harmonic transition-state theory on rev-vdW-DF2 run on CH3NCH2(ads) → CH3NCH(ads) + H(ads) on CoSi2(110) with mixed Co/Si termination (remark: this method missed its lab check on barriers) finished: base-10 logarithm of the forward reaction rate constant in s⁻¹ at 200 °C = 8.5, base-10 logarithm of the forward reaction rate constant in s⁻¹ at 300 °C = 9.3, base-10 logarithm of the forward reaction rate constant in s⁻¹ at 400 °C = 9.9, log10 k_b (s⁻¹ per site, unit coverages) at 300 °C = 9.5, log10 of the reaction probability per incident gas molecule at 300 °C = 0.0